hydroxylated (-111) surface of monoclinic HfO₂, bearing 2.3 terminal and 2.3 bridging OH groups per square nanometre, reaction O-SiH2(NHtBu)* + H2O → O-SiH2(OH)* + tBuNH2 (co-reactant's ligand exchange; following O-H* + SiH2(NHtBu)2 → O-SiH2(NHtBu)* + tBuNH2; the grafted Si is bonded to two O of the surface), 1.31 nm² surface cell by r2SCAN+rVV10 → q_Bader of the reacting Hf atom at the TS 2.72 e, q_Bader of the reacting Si atom at the TS 3.08 e, q_Bader of the reacting N atom at the TS -1.29 e, q_Bader of the reacting O atom at the TS -1.34 e, q_Bader of the reacting H atom at the TS 0.61 e